DFT results

According to r2SCAN, lithium potassium sulfate (KLiSO4) (space group F-43m, #216) has an effective mass of electrons of 0.64 mₑ.
At the r2SCAN level, AlSr2O3H (space group I4mm, #107) (+3% biaxial strain in the (110) plane) shows an energy relative to the unstrained structure of 16.16 meV per atom and an average of the two in-plane principal stresses (tension taken as positive) of 6.194 GPa.